DFT results

α-Al2O3(0001), hydroxylated, 15.3 bridging OH groups/nm², reaction O-AlCl2* + H2O → O-AlCl(OH)* + HCl (co-reactant's ligand exchange; following O-H* + AlCl3 → O-AlCl2* + HCl; the grafted Al is bonded to one O and two OH of the surface), slab model with a 1.37 nm² lateral cell by r2SCAN+rVV10 (remark: the saddle covers only part of the step) -> net charge of the reacting Al atom from Bader analysis of the transition state 2.57 e, net charge of the reacting Cl atom from Bader analysis of the transition state -0.77 e, net charge of the reacting O atom from Bader analysis of the transition state -1.32 e, net charge of the reacting H atom from Bader analysis of the transition state 0.61 e